{"compound": "K4CrPu3S8", "space_group": "R-3m", "method": "r²SCAN+rVV10 shifted to the HSE06 gap", "refractive index at long wavelengths": 2.45, "electronic permittivity": 5.99, "refractive index at 589 nm": 2.56, "birefringence at long wavelengths": 0.462, "birefringence at 589 nm": 0.560, "onset of direct absorption at 1 per μm [eV]": 1.69}
{"compound": "Cd3ZnF8", "space_group": "Pm-3m", "method": "r²SCAN shifted to the HSE06 gap", "refractive index at long wavelengths": 1.59, "electronic permittivity": 2.52, "refractive index at 589 nm": 1.60, "Abbe number": 66, "onset of direct absorption at 1 per μm [eV]": 6.04, "theoretical onset above band gap [eV]": 0.80}
{"compound": "AcSbS3", "space_group": "P2_1/m", "method": "r²SCAN+rVV10 shifted to the HSE06 gap", "refractive index at long wavelengths": 2.68, "electronic permittivity": 7.19, "refractive index at 589 nm": 2.90, "birefringence at long wavelengths": 0.278, "birefringence at 589 nm": 0.414, "onset of direct absorption at 1 per μm [eV]": 2.82}
{"compound": "WO3", "space_group": "Cmcm", "method": "r²SCAN shifted to the HSE06 gap", "refractive index at long wavelengths": 2.23, "electronic permittivity": 4.98, "refractive index at 589 nm": 2.33, "birefringence at long wavelengths": 0.154, "birefringence at 589 nm": 0.199, "Abbe number": 16, "experimental value": "WO3 (P21/c): refractive index = 2.5 (single crystal, 298 K, mean of principal indices, modified Chaulnes method), electronic permittivity = 5 (300 K), size of the birefringence = 0.42 (single crystal, 298 K, maximum birefringence, modified Chaulnes method)"}
{"compound": "MgICl", "space_group": "P2_1/m", "method": "r²SCAN+rVV10 shifted to the HSE06 gap", "refractive index at long wavelengths": 1.88, "electronic permittivity": 3.54, "refractive index at 589 nm": 1.92, "birefringence at long wavelengths": 0.031, "birefringence at 589 nm": 0.037, "Abbe number": 30}
{"compound": "SrGeF6", "space_group": "R-3", "method": "r²SCAN shifted to the HSE06 gap", "refractive index at long wavelengths": 1.40, "electronic permittivity": 1.97, "refractive index at 589 nm": 1.41, "birefringence at long wavelengths": 0.002, "birefringence at 589 nm": 0.002, "Abbe number": 110}
{"compound": "C6H16Ag2Cl4N2", "space_group": "P2_1/c", "method": "r²SCAN+rVV10 shifted to the HSE06 gap", "refractive index at long wavelengths": 1.72, "electronic permittivity": 2.97, "refractive index at 589 nm": 1.75, "birefringence at long wavelengths": 0.034, "birefringence at 589 nm": 0.037, "Abbe number": 40}
{"compound": "TlPdBr3", "space_group": "C2/c", "method": "r²SCAN+rVV10 shifted to the HSE06 gap", "refractive index at long wavelengths": 2.31, "electronic permittivity": 5.32, "refractive index at 589 nm": 2.58, "birefringence at long wavelengths": 0.227, "birefringence at 589 nm": 0.403, "onset of direct absorption at 1 per μm [eV]": 2.13}
{"compound": "C16H28Cl2F6P2Pd", "space_group": "P-1", "method": "r²SCAN+rVV10 shifted to the HSE06 gap", "refractive index at long wavelengths": 1.68, "electronic permittivity": 2.82, "refractive index at 589 nm": 1.71, "birefringence at long wavelengths": 0.083, "birefringence at 589 nm": 0.101, "Abbe number": 31}
{"compound": "RbK2GdF6", "space_group": "C2/m", "method": "r²SCAN shifted to the HSE06 gap", "refractive index at long wavelengths": 1.40, "electronic permittivity": 1.95, "refractive index at 589 nm": 1.40, "birefringence at long wavelengths": 0.004, "birefringence at 589 nm": 0.005, "Abbe number": 98}
{"compound": "vacancy-ordered double perovskite Rb2TiCl6", "space_group": "Fm-3m", "method": "r²SCAN+rVV10 shifted to the HSE06 gap", "refractive index at long wavelengths": 1.88, "electronic permittivity": 3.54, "refractive index at 589 nm": 1.96, "Abbe number": 14, "onset of direct absorption at 1 per μm [eV]": 3.61, "theoretical onset above band gap [eV]": 0.15}
{"compound": "dissakisite-(La) (CaLaMgAl2Si3O12(OH))", "method": "r²SCAN shifted to the HSE06 gap", "refractive index at long wavelengths": 1.69, "electronic permittivity": 2.85, "refractive index at 589 nm": 1.70, "birefringence at long wavelengths": 0.018, "birefringence at 589 nm": 0.019, "Abbe number": 78}